With transition-state theory on optB88-vdW//r2SCAN+rVV10, we obtain for the reaction Hf(MeCp)2Me2 → C14H19Hf* + H* (by C-H scission; Hf(MeCp)2Me2 = dimethylbis(methylcyclopentadienyl)hafnium) at a full inhibitor layer of (dimethylamino)trimethylsilane (bound by SiMe3(NMe2) → SiC5H14N* + ½ H2; 1.9 per nm²) on Ru (0001), bare (1.57 nm² surface unit cell, gas-phase pressure of 10 Pa) (remark: not checked against measurements; the inhibitors move aside, over an unknown barrier; with estimated vibrations) a Arrhenius activation energy of the reaction from the adsorbed state (250 °C) of 1.16 eV, a log10 of the rate constant of the reaction from the adsorbed state in s⁻¹ (250 °C) of 0.1, a log10 of the reverse rate constant in s⁻¹ (250 °C) of 7.9 and a log10 of the reaction probability per collision (250 °C) of -10.6. Calculations on the reaction MoO2(acac)2 → MoO(acac)2* + O* (MoO2(acac)2 = bis(acetylacetonato)dioxomolybdenum) at a full inhibitor layer of butanethiol (bound by BuSH → C4H9S* + ½ H2; 6.1 per nm²) on W (110), bare (1.48 nm² surface unit cell, gas-phase pressure of 10 Pa) with transition-state theory on optB88-vdW//r2SCAN+rVV10 (remark: not checked against measurements; from a constrained structure, not a true saddle; with estimated vibrations) yield a Arrhenius activation energy of the reaction from the adsorbed state (250 °C) of 5.78 eV, a log10 of the rate constant of the reaction from the adsorbed state in s⁻¹ (250 °C) of -46.6 and a log10 of the reaction probability per collision (250 °C) of -57.7. With transition-state theory on rev-vdW-DF2//r2SCAN+rVV10, we obtain for the reaction Ru(tmm)(CO)3 → Ru(tmm)(CO)2* + CO* (Ru(tmm)(CO)3 = tricarbonyl(trimethylenemethane)ruthenium) at a full inhibitor layer of dichlorodimethylsilane (bound by SiMe2Cl2 → SiC2H6Cl* + Cl*; 1.7 per nm²), less one molecule per cell, on clean TiN(100) surface (1.78 nm² surface unit cell, gas-phase pressure of 10 Pa) (remark: not checked against measurements; from a constrained structure, not a true saddle; its electronic state is in doubt; with estimated vibrations) a Arrhenius activation energy of the reaction from the adsorbed state (250 °C) of 1.07 eV, a log10 of the rate constant of the reaction from the adsorbed state in s⁻¹ (250 °C) of 2.7 and a log10 of the forward rate per site in s⁻¹, ignoring the reverse reaction (250 °C) of -3.6. Calculations on the reaction O-H* + HfCl4 → O-HfCl3* + HCl at a full inhibitor layer of methanethiol (bound by MeSH + OH* → CH3S* + H2O; 3.3 per nm²) on amorphous HfO2 with 6.7 OH per nm² (1.19 nm² cell, gas at 10 Pa) with transition-state theory on rev-vdW-DF2//r2SCAN+rVV10 (remark: not checked against measurements; one patch of a glass that a learned potential made; with estimated vibrations) yield a Arrhenius activation energy of the reaction from the adsorbed state (250 °C) of 0.55 eV, a log10 of the rate constant of the reaction from the adsorbed state in s⁻¹ (250 °C) of 7.8, a log10 of the reverse rate constant in s⁻¹ (250 °C) of 6.7, a Arrhenius activation energy of desorption of the gaseous product (250 °C) of 0.34 eV, a log10 of the rate constant of desorption of the gaseous product in s⁻¹ (250 °C) of 10.9 and a log10 of the reaction probability per collision (250 °C) of 0.0. With transition-state theory on optB88-vdW//r2SCAN+rVV10, we obtain for the reaction [C6H5O]* + HfCl4 → Cl* + [C6H5O]HfCl3 at a full inhibitor layer of phenol (bound by phenol + OH* → C6H5O* + H2O; 4.1 per nm²) on amorphous SiO2 surface with an OH density of 4.1 nm⁻² (1.45 nm² surface unit cell, gas-phase pressure of 10 Pa) (remark: not checked against measurements; one patch of a glass that a learned potential made; the slab has a lower form; with estimated vibrations) a Arrhenius activation energy of the reaction from the adsorbed state (250 °C) of 2.39 eV, a log10 of the rate constant of the reaction from the adsorbed state in s⁻¹ (250 °C) of -11.4, a log10 of the reverse rate constant in s⁻¹ (250 °C) of -4.6, a log10 of the rate constant of desorption of the gaseous product in s⁻¹ (250 °C) of 11.3 and a log10 of the reaction probability per collision (250 °C) of -22.2. With transition-state theory on rev-vdW-DF2//r2SCAN+rVV10, we obtain for the reaction Ta(NtBu)(NMe2)3 → C10H26N4Ta* + H* (by C-H scission; Ta(NtBu)(NMe2)3 = (tert-butylimido)tris(dimethylamido)tantalum) at a full inhibitor layer of aniline (bound by aniline → C6H6N* + ½ H2; 5.4 per nm²), less one molecule per cell, on Cu (111), bare (1.48 nm² surface unit cell, gas-phase pressure of 10 Pa) (remark: not checked against measurements; with estimated vibrations) a Arrhenius activation energy of the reaction from the adsorbed state (250 °C) of 1.91 eV, a log10 of the rate constant of the reaction from the adsorbed state in s⁻¹ (250 °C) of -7.3 and a log10 of the reaction probability per collision (250 °C) of -22.2.